The reaction Hf(C2H5)3* + F* → Hf vacancy + HfF(C2H5)3(g) at a top Hf atom (originally bonded to 6 F; already out on the surface, 6.3 Å from its lattice site) on fluorinated m-HfO2(-111), F areal density 18.3 × 10¹⁴ cm⁻² (reconstructed surface, 1.31 nm² cell) was studied in rev-vdW-DF2//r2SCAN+rVV10 (remark: not checked against measurements; the surface has many rebuilt forms, and lower ones may exist; the surface is metastable, as it has a lower form), where its desorption energy of the volatile etch product equals 1.96 eV.